Within GAM, tetragonal NiTiHfSi2(100) surface [I-4m2, No. 119] (7.6 Å film) is found to have a work function φ of 3.92 eV.
Within SG4, the (001) surface of Mg4CuGa [C2/c] (9.5 Å film) is found to have a work function φ of 3.61 eV.
tetragonal GaRhRuTa(100) surface [I-4m2, No. 119] (8.2 Å film) was studied in PBEsol, where its work function φ equals 4.64 eV.
Within PBEsol+SOC, monoclinic CoIr2(100) surface [C2/m, No. 12] (4.7 Å film) is found to have a work function φ of 5.23 eV.
Within LDA, the (110) surface of Ag7Al3 [Pmm2] (9.4 Å film) is found to have a work function φ of 4.65 eV.
Within r²SCAN+SOC, hexagonal AuIr2La3Mg3(10-10) surface [P-62m, No. 189] (13.1 Å film) is found to have a work function φ of 2.33 eV.
Within HSE06+D3(BJ), a 2D form of triclinic TeSeF [P-1, No. 2] (3 layers) is found to have a work function φ of 5.84 eV.
monoclinic Ta2TiSe4(010) surface [C2/m, No. 12] (8.5 Å film) was studied in PBEsol, where its work function φ equals 4.30 eV.
Within r2SCAN, tetragonal PtRh4Mg5(110) surface [P4/mmm, No. 123] (4.4 Å film) is found to have a work function φ of 3.79 eV.
Within r2SCAN, cubic Zn2AuZr(110) surface [Fm-3m, No. 225] (9.0 Å film) is found to have a work function φ of 4.28 eV.
tetragonal BiTi2Hf2Sb(100) surface [I4mm, No. 107] (7.9 Å film) was studied in r2SCAN, where its work function φ equals 3.98 eV.
tetragonal NiMo2(101) surface [I4/mcm, No. 140] (7.4 Å film) was studied in PBEsol, where its work function φ equals 4.68 eV.